Simulation summary

Q: What does GGA-PBE give for CuSn₄ (Ccce) (biaxially strained by +1% in the (001) plane)?
A: The longest Sn–neighbour distance in the first coordination sphere is 3.386 angstrom and the (001) out-of-plane strain is -0.722 %.

Q: What does GGA-PBE give for Sn₂SSe (Pmm2)?
A: The longest Sn–neighbour distance in the first coordination sphere is 3.241 angstrom.

Q: What does GGA-PBEsol give for Li₂Ba₂Cd₃Sn₃ (Cm) (biaxially strained by -1.5% in the (100) plane) (remark: doubtful: the k-mesh, or the interpolation on it, may be too coarse)?
A: The longest Sn–neighbour distance in the first coordination sphere is 3.031 angstrom and the (100) out-of-plane strain is 1.856 %.

Q: What does GGA-PBEsol give for Zn2HfSnO6 (P21/c) (+3% biaxial strain in the (010) plane)?
A: The longest Sn–neighbour distance in the first coordination sphere is 2.182 angstrom and the (010) out-of-plane strain is -2.358 %.